Simulation summary

| Formula | Symmetry | Method | DOS within ~0.2 eV of EF [states/eV per atom] | Mean Fermi speed [10⁵ m/s] |
|---|---|---|---|---|
| platinum | - | PBE | 1.869 | 4.141 |
| AgAl | P63/mmc | LDA | 0.329 | 8.225 |